Simulation summary

Crystal & Space group & Case & Method & Remark & Work function [eV] & measured \\
\hline
rock-salt titanium(III) nitride & - & (001) surface plane, 10.5 Å thick & PBE & - & 2.9 & TiN (Fm-3m): work function = 4.7 eV \\
RhCo & P4/mmm, #123 & (110) surface plane, 3.8 Å thick & PBE & doubtful & 4.9 & - \\
NbTiGe$_4$ & F222, #22 & (110) surface plane, 6.6 Å thick & PBE & - & 4.3 & - \\
TiGeSi & F222, #22 & (110) surface plane, 8.5 Å thick & AM05 & - & 3.8 & - \\
PdNi2 & C2/c & (001) surface, 4.2 Å film & vdW-DF & - & 5.0 & - \\
Al$_2$Ti$_4$CN & P$\bar{3}$m1, #164 & (10$\bar{1}$0) surface plane, 10.4 Å thick & LDA & - & 3.7 & - \\
NiRu & C2/m, #12 & (100) surface plane, 4.2 Å thick & LDA & - & 5.3 & - \\
TiRuNiGa & P4mm & (110) surface, 4.3 Å film & PBEsol & - & 4.6 & - \\
ThSb (thorium monoantimonide) & - & film, in (001) orientation,, roughly 13 angstroms thick & r²SCAN+rVV10 & - & 3.7 & - \\
CrB-type YGe & Cmcm, #63 & (001) surface plane, 11.9 Å thick & PBEsol & - & 3.3 & - \\
Pd$_2$LaGe$_2$ & I4/mmm, #139 & (100) surface plane, 8.7 Å thick & PBEsol & - & 4.0 & - \\
Ti$_2$ZrN$_3$ & Immm, #71 & (010) surface plane, 4.4 Å thick & PBE & - & 2.5 & - \\
NiRu$_3$ & Cmc2$_1$, #36 & (110) surface plane, 13.5 Å thick & PBE & - & 4.8 & - \\
CuAu$_2$Pt$_3$ & - & film, in (100) orientation,, film thickness ~9 Å, plane indexed on the ordered lattice, In replacing the outermost Au atoms & revPBE & - & 4.2 & - \\
TaGe$_2$ (tantalum digermanide) & - & film, in (0001) orientation,, about 9 Å thick, with aluminum in place of the outermost germanium & WC & - & 4.3 & - \\
WS$_2$ (tungsten(IV) sulfide) & - & P replacing S in a sheet, 1 in every 24 substituted & PBE & doubtful & 5.7 & - \\